Q: What does DFT-r2SCAN give for an In atom (bonded to 5 O; 2.75 Å from the defect) at an O vacancy holding two H (charge +2; as one H on metal and a hydroxyl; the missing O was bonded to 1 Ga and 2 Zn; nearest metals Ga at 1.8 Å, Zn at 2.5 Å, Zn at 2.8 Å, In at 3.1 Å and Ga at 3.7 Å) in InGaZnO4 in a low-density amorphous state at 4.75 g/cm³ (remark: not checked against measurements; a learned potential made the glass; without the cell's charged background, about 0.2 eV higher per unit of positive charge; with the core hole its sign may differ)?
A: The initial-state ΔBE(In 1s) vs. the In mean in the defect-free film is 0.64 eV and the In 1s binding energy shift in the initial-state approximation, relative to the same atom without the defect is 0.57 eV.